compound & space group & case & theory & remark & result \\
\hline
La$_{3}$Zn$_{2}$Ga & Cmmm, orthorhombic & - & PET-OMAD-S (machine-learned potential) & doubtful: it relaxed to a cell whose proportions differ from the given one's by over 8%; without LO-TO splitting & ω$_{max}$(Γ) 142 1/cm \\
Mo$_{3}$VS$_{5}$Se$_{3}$ & P3m1, trigonal & neutral Mo-site vacancy ($\mathrm{v_{Mo}}$) (site 1 of 3), calculated in a cell of 36 atoms & r²SCAN+D3(BJ) & - & average displacement of first-nearest-neighbor atoms away from the defect site 0.006 Å; max. displacement of host atoms 0.167 Å \\
MgHfAs2 & R3m & (11-20) surface, 5.7 Å film & r2SCAN & - & surface energy per unit area 1.2 J m⁻² \\
Cr3Si-type Ti$_{3}$Pt & - & - & LDA & - & electronic density of states near the Fermi level (within about 0.4 eV) 1.267 states/eV per atom \\
ordered Ta$_{0.5}$Nb$_{0.5}$W$_{3}$(100) & Imm2, orthorhombic & thickness t = 7.9 Å & vdW-DF2 & - & calculated bandgap 0.0 eV \\
Y$_{2}$MnSe$_{4}$ & I4$_{1}$/amd, tetragonal & - & AM05 & - & maximum local spin moment 4.437 μ_B \\
ordered Ga$_{0.6}$Al$_{0.4}$As$_{0.6}$Sb$_{0.4}$ & Cm, monoclinic & Te substitutional on As (TeAs) (next to 1 Al and 3 Ga), substituted fraction x = 1/9 & r2SCAN & doubtful & substitution energy E$_{sub}$ 1.1 eV \\
LaPt$_{2}$ZnSi & P4/nmm, tetragonal & Al substitutional on Zn (AlZn), x_Al = 25% & r²SCAN+SOC & - & electronic density of states near the Fermi level (within about 0.4 eV) 0.637 states/eV per atom \\
Ba$_{2}$AgO$_{4}$(001) & I4/mmm, tetragonal & thickness t = 12.9 Å & LDA & doubtful: it includes the strain energy of another functional's geometry & surface energy per unit area 0.7 J m⁻² \\
InGa$_{5}$Te$_{4}$S$_{2}$ & Cm, monoclinic & atomically thin sheet, 3-layer stack & HISS & - & electron effective mass 0.31 m_0 \\
ordered KMgAs$_{0.5}$Sb$_{0.5}$ & P4mm, tetragonal & - & PBEsol & - & elastic stiffness coefficient c$_{44}$ 12.75 GPa; Poisson's ratio from the Hill-averaged bulk and shear moduli 0.230; aggregate compressional wave velocity V$_{P}$ 3.966 km/s; shear sound speed (polycrystalline) 2.348 km/s; Debye characteristic temperature from elastic data 252.7 K \\
MgNi$_{2}$As(010) & Cmcm, orthorhombic & thickness t = 14.4 Å & mTASK & - & work function 3.3 eV \\
USbS & P4/nmm, tetragonal & - & r2SCAN & - & electronic density of states near the Fermi level (within about 0.4 eV) 0.719 states/eV per atom; spin polarisation near the Fermi level 75.74 %; maximum local spin moment 2.542 μ_B \\
ordered In$_{0.2}$Ga$_{0.8}$N & Imm2, orthorhombic & P substitutional on N (PN) (next to 2 Ga and 2 In), substituted fraction x = 1/15 & r2SCAN & - & substitution energy E$_{sub}$ 1.9 eV \\
Ga7AlAs8 & Cmm2 & C substituting for As (site 1 of 4), 1 in 16 & HSE06 & doubtful & substitution energy E$_{sub}$ 3.1 eV \\
Ca$_{4}$FeMnNiC$_{5}$ & Cm, monoclinic & - & PBEsol & - & V/N 15 Å³ per atom \\